| Compound | Symmetry | Functional | Result |
|---|---|---|---|
| Hg2Cd3MgSe6 | P3m1, No. 156 | r²SCAN | softest optical mode frequency at q = 0 (negative if unstable) 17.59 cm-1 |
| NaK2RbCl4 | P2/m, No. 10 | HSE12s | calculated band gap 6.3 eV |